Simulation summary

HISS+SOC predicts that the (010) facet of TiCs2F4Cl2 [C2/m] (10.3 Å film) has an electron affinity of 3.24 eV. PBEsol predicts that CuRbF3 [I4/mcm] (remark: without LO-TO splitting) has a highest Γ-point phonon frequency of 462 cm^-1. HSE06 predicts that the (11-20) facet of InCuS2 [R3m] (5.8 Å film) has an ionization potential (IP) of 5.40 eV. As measured, InCuS2 (I-42d) has an ionisation energy of 5.05 eV. HSE06 gives a phosphorus substitutional on nitrogen (PN) (site 2 of 2) in Al4Zr8CN3 [P-3m1] (1 in 9) a substitution energy E_sub of 1.84 eV.